Simulation summary

formula; space group; case; functional; remark; result
β-silicon nitride; -; C substitutional on N adjacent to a Ge substitutional on Si, charge +1, on the N site with 3 Si at 1.73 Å, atom: Ge with 3 N at 1.82 to 1.83 Å and 1 C at 1.95 Å, part of the defect; r2SCAN ΔSCF; such values missed their lab check; "Ge 2p core-level binding energy shift relative to substitutional Ge on the Si site in charge state 0 0.28 eV; initial-state contribution to the Ge 2p core-level shift relative to substitutional Ge on the Si site in charge state 0 0.40 eV; Ge 2p XPS shift due to final-state effects (referenced to germanium substituting for silicon in the 0 charge state) -0.12 eV"
C; Fd-3m; vacancy of C next to a vacancy of C, charge +1, spin 1/2, about Cs symmetry, nucleus: C with 3 C at 1.49 to 1.50 Å, 3.07 Å from the atom with the most spin, mean of 2 alike; PBEsol on HSE06 geometries; may be spin-contaminated; "¹³C Fermi contact term a 81.3 MHz; anisotropic ¹³C HFC A_aniso (A∥ = A_iso + 2A_aniso) 22.7 MHz; Voronoi spin population of the atom 0.216 electrons"
the gas-phase reaction Ge(SiH3)Cl3 → Ge(SiH3)Cl2 + Cl; -; -; a collision-limit estimate on ωB97M-V//PBE0-D3(BJ); not checked against measurements; "upper bound on log10(k∞/s⁻¹) at 200 °C -23.8; upper bound on log10(k∞/s⁻¹) at 300 °C -16.6; upper bound on log10(k∞/s⁻¹) at 400 °C -11.5"
titanium disilicide; Fddd; Br bound to the Ti vacancy, 4 Ti and 10 Si around Br, one Si hop giving V_Si + Si_Ti, vacancy E_f included, relative to Br in Br2(g) and removed Ti in its elemental phase; r2SCAN+rVV10 on rescaled r2SCAN geometries; not checked against measurements; "energy of solution ΔE_sol (ZPE not included) 5.44 eV; ZPE-corrected solution energy (ZPE from r2SCAN) 5.46 eV"
Al2Ca intermetallic; Fd-3m; interstitial C; r2SCAN + defect scattering theory; not checked against measurements; dρ_0/dc (c → 0) 15.7 μΩ cm per at.%
amorphous oxide with a metal composition of In:Ga:Zn = 2:3:1; -; "In atom (neighbours O at 2.07, 2.09, 2.10, 2.14 and 2.39 Å; nearest metal Ga at 3.28 Å; 5.76 Å from the defect) at an O vacancy (charge +1; the missing O was bonded to 2 Ga and 1 Zn; nearest metals Ga at 1.8 Å, Zn at 2.1 Å, Ga at 2.2 Å, Zn at 2.8 Å and Ga at 3.2 Å)"; LAK on r2SCAN geometries; "not checked against measurements; a learned potential made the glass; it may ionize in a larger cell; the isotropic part lacks core polarization; this form is never the stable one in HSE06"; "¹¹⁵In Fermi contact hyperfine coupling 58.5 MHz; ¹¹⁵In HFCC (smallest-magnitude principal component) 57.4 MHz; ¹¹⁵In HFCC (intermediate-magnitude principal component) 57.7 MHz; principal value of A(¹¹⁵In) with the largest magnitude 60.5 MHz"
amorphous oxide with a metal composition of In:Ga:Zn = 4:2:3; -; "O atom (neighbours In at 2.01 Å (which has 4 O), In at 2.17 Å (6 O), In at 2.30 Å (6 O), Zn at 2.32 Å (5 O); 2.28 Å from the defect) at an O vacancy (charge +2; the missing O was bonded to 2 In and 1 Zn; nearest metals Zn at 2.0 Å, In at 2.4 Å, In at 2.6 Å, In at 3.1 Å and Zn at 3.1 Å)"; LAK on r2SCAN geometries; "such values missed their lab check; a learned potential made the glass"; "electric quadrupole coupling constant C_Q of the O-17 nucleus -2.89 MHz; electric field gradient asymmetry parameter 0.67"
H interstitial near the interface between HfO2/SiO2 and Si0.75Ge0.25(001) strained to Si; -; 0.4 Å inside Si0.75Ge0.25 from interface 4, where its bottom (001) surface meets SiO2, bonds to 2 Si in charge state +1 and to 1 Si in charge state -1; HSE06; "one site in one model; one charge is only metastable; its depth differs with its charge; this method missed its lab check"; "+1/-1 CTL relative to the Si0.75Ge0.25 VBM -0.04 eV; CTL (+1/-1) depth below the Si0.75Ge0.25 CBM 0.96 eV; defect level (+1/-1) above EV of a-HfO2 3.46 eV; thermodynamic transition level (+1/-1), energy below the conduction band minimum of amorphous HfO2 2.09 eV; defect level (+1/-1) above EV of a-SiO2 4.03 eV; thermodynamic transition level (+1/-1), energy below the conduction band minimum of amorphous SiO2 3.44 eV"
a free-standing (011) film of 6 cation layers cut from polar orthorhombic (Pca21) ZrO2; -; polar axis c, with 1 × (OH⁻ added on the positive face and H⁺ added on the negative face) per 38 Å² cell; r2SCAN on r2SCAN+rVV10 geometries; not checked against measurements; "specific surface energy (mean of both faces, relative to the crystal and free H2O at 0 K) 1.1 J/m^2; ΔE vs. bulk m-phase (P21/c) and free H2O at 0 K 495.2 meV per cation; parent-crystal ΔE vs. bulk monoclinic (P21/c) 50.0 meV per cation"
C6H5O2⁻ in water; -; "singlet, protonated at phenolic O; ligand, in any protonation state: catecholate"; B3LYP-D4/C-PCM with no outer waters; -; "distance from the most positive H to its bonded O atom 0.982 Å; E_ZPE 251.1 kJ mol⁻¹"
the aqueous conversion of [NbO2(OH)3]²⁻ (distorted trigonal bipyramidal, singlet) to [NbO(OH)5]²⁻ (octahedral, singlet); -; balanced by liquid water; PBE0-D3(BJ)/SMD//B3LYP-D4 with no outer waters; not checked against measurements; standard Gibbs energy change at 25 °C 14.0 kJ mol⁻¹
OH-terminated amorphous InGaZnO4 (6.9 OH nm⁻²); -; "O atom (in HOZn; bonded to H and Zn, and to Zn of the surface) of the adsorbed product of the step O-ZnEt* + H2O → O-Zn(OH)* + C2H6 (earlier: ZnEt2 binds at O-H and loses Et as C2H6), adsorbate coverage of 0.86 per nm²"; r2SCAN on r2SCAN+rVV10 geometries; "one small patch, and a learned potential made the glass; the surface is metastable, as it has a lower form; the product may have lower forms"; "atoms-in-molecules (AIM) charge on O in the ground state -1.26 e; Bader charge on core-ionised O, counting the hole's positive charge -0.78 e; Bader electrons gained by the adsorbate upon core-hole creation (overestimates the charge transfer) 0.29"
conversion of Mo(O)2(OH)(OMo(O)2(OH)) and H2O into 2 Mo(O)2(OH)2 in water; -; in pure water, 1 M undissociated molecules, continuum solvation only; ωB97M-V/SMD//B3LYP-D4; checked against only a few measurements; "G(products) − G(reactants) at 25 °C 1.7 kJ mol⁻¹; change in electronic energy on reaction 19.5 kJ mol⁻¹"
fluorinated m-HfO2 (001) surface, bridging F density 7.6 nm⁻², following replacement of 5.7 O nm⁻² at 2 F per O; -; 1.05 nm² slab cell; r2SCAN+rVV10; "from a provisional projection; the starting surface has a lower form"; "average ICOHP of intact back bonds to F and O before modification, for surface Hf that bonds to 2 added F -4.05 eV; mean ICOHP of the unbroken Hf–F and Hf–O backbonds after surface modification (surface Hf bound to 2 of the added F atoms) -4.27 eV"
aluminum arsenide; -; Sb substitutional on As, neutral defects at 1e20 cm⁻³; PBEsol (partly with r2SCAN force constants) + T-matrix and Boltzmann transport; the same calculation in r2SCAN missed its lab check; "300 K lattice thermal conductivity with phonon MFPs boundary-limited to 20 nm 6.86 W/(m K); 300 K lattice thermal conductivity with phonon MFPs boundary-limited to 100 nm 14.9 W/(m K); 300 K lattice thermal conductivity with phonon MFPs boundary-limited to 1000 nm 28.4 W/(m K)"
OSG (SiCOH) with one methyl group per three Si atoms (modeled as Si30C10O55H30); -; one CO molecule, guest at the saddle point, in the migration bottleneck of one glass model, centred 0.71 Å from the nearest atom before gas insertion, tightest contact C to H 2.41 Å; r2SCAN+rVV10; "the glass is a bond-switching model; the gas only turns or shifts at the saddle; a lower path may be missing"; "molecular Bader charge -0.01 e; intramolecular bond distance 1.135 Å; largest single-atom displacement of the glass network 2.50 Å; glass strain energy 0.50 eV"
formation of the NH3⁺/SiCl3⁻ ion pair in electron collisions with free SiCl3(NH3) molecules; -; -; PBE0-D3(BJ)//ωB97X-D3(BJ); not checked against measurements; 0 K thermochemical threshold energy 7.58 eV
gaseous Zr(iBu)4; -; -; PBE0-D3(BJ); -; "d(Zr-C), centre to ligand 2.225 Å; IAO partial charge of the central Zr atom 1.43 e; net Bader charge on the Zr center 2.18 e"
gas-phase reaction Al(N(CH3)2)2(EtCp) → Al(cyclo[C(CH2)CHCHCHCH])(N(CH3)2)2 + CH3; -; -; a collision-limit estimate on ωB97M-V//PBE0-D3(BJ) with Lindemann falloff; not checked against measurements; log10 of the upper limit to the rate constant in s⁻¹ at 300 °C in 100 Pa of N2 -10.4
Ni(EtCp) adsorbed on Ni(111); -; -; optB88-vdW//rev-vdW-DF2; the same calculation in rev-vdW-DF2 missed its lab check; reaction energy of formation from solid nickel, gaseous CH4 and gaseous H2 6.02 eV
3C-silicon carbide; F-43m; H substitutional on C, neutral, off-center H, 1 unpaired electron, defect concentration 1×10²⁰ cm⁻³; PBEsol (partly with r2SCAN force constants) + T-matrix and Boltzmann transport; "the same calculation in r2SCAN missed its lab check; leaves out scattering by the defect's spin or reorientation; from a small supercell, whose images affect the defect strongly"; "mean phonon-defect scattering rate τ⁻¹ at 2 THz from the force-constant perturbation VK alone 1.1 ns⁻¹; mean phonon-defect scattering rate τ⁻¹ at 3 THz from the force-constant perturbation VK alone 9.9 ns⁻¹; mean phonon-defect scattering rate τ⁻¹ at 4 THz from the force-constant perturbation VK alone 150 ns⁻¹; mean phonon-defect scattering rate τ⁻¹ at 6 THz from the force-constant perturbation VK alone 200 ns⁻¹; mean phonon-defect scattering rate τ⁻¹ at 8 THz from the force-constant perturbation VK alone 180 ns⁻¹; mean phonon-defect scattering rate τ⁻¹ at 12 THz from the force-constant perturbation VK alone 130 ns⁻¹"
scandium aluminum nitride ScAl7N8; Cm; interstitial Ni, atomically ordered alloy, each species in equilibrium with its pure elemental phase; r2SCAN with HSE06 band edges; "a lower state may be missing; not checked against measurements"; "defect formation energy at mid-gap 4.13 eV; q minimizing the formation energy E_f(q) at EF = Eg/2 above the VBM 1 e"
gas-phase reaction Ti(NHMe)(OMe)3 → TiH(OMe)3 + HN=CH2; -; -; r2SCAN-D4//PBE0-D3(BJ); "not checked against measurements; the saddle lies below the separated products"; one-step enthalpic barrier at 298 K 186.8 kJ mol⁻¹
Al on In's site near the interface of amorphous HfO2 on amorphous In3GaZn2O8; -; 3.3 Å into the amorphous In3GaZn2O8 from interface 1; HISS; "one site in one model; a metastable level in HSE06; the glass itself may hold the carrier; the same calculation in HSE06 missed its lab check"; defect level (+1/0) above EV of a-In3GaZn2O8 0.55 eV